Li2Cs2P2Se6 in C2/m, start: r²SCAN by G0W0 from r2SCAN → smallest direct energy gap from single-shot GW with r²SCAN orbitals and eigenvalues 3.53 eV, G₀W₀/r²SCAN gap difference Eg(direct) − Eg(fundamental) 0.14 eV
Hg3Tl2Se4 (100) in C2/c by r2SCAN+rVV10 → γ_surf 0.4 J/m²
Hf5BN4 (310) in I4/m by r²SCAN → γ_surf 1.7 J/m²
Pd2V in Immm by r²SCAN → shear modulus μ 78 GPa, elastic modulus (E) 203 GPa
BiLaSr2O6 in P21/c by HSE06 → calculated bandgap 3.6 eV
In4HgP4S in R3m by HSE06 → calculated bandgap 1.1 eV
InCuTi2 in P4/mmm by r2SCAN+rVV10 → net magnetization 0.0 μB per atom
TaSiAs (001) in P4/nmm by RPBE → ΔE_O (RPBE) 1.63 eV, adsorption energy of CO calculated with the RPBE functional -0.26 eV, RPBE adsorption energy difference ΔE_O − ΔE_CO 1.89 eV
Ag3Pd2 in R-3m by r²SCAN → average energy of a set of vacancies 1.08 eV
Be2C (beryllium carbide) in Fm-3m by r²SCAN → shear modulus μ 243 GPa, elastic modulus (E) 524 GPa [measured: Young's modulus = 350 GPa (cubic, 293 K)]
TaTi3AlCa5Si5O25 in P-1 by HSE06 → E_f -3.2 eV atom⁻¹
CdCo2O4 in Fd-3m by r2SCAN+rVV10 → shear modulus μ 58 GPa, elastic modulus (E) 159 GPa
RbNaS in P4/nmm by r²SCAN → shear modulus μ 13 GPa, elastic modulus (E) 33 GPa
PbNiMg4 in Immm by r²SCAN → average volume per atom 21 A^3/atom
Ga3Fe2Mn4 in I4/mmm by r²SCAN → shear modulus μ 64 GPa, elastic modulus (E) 160 GPa
HfTeSe in P3m1 by optB86b-vdW → layer exfoliation energy 23.6 meV/Å²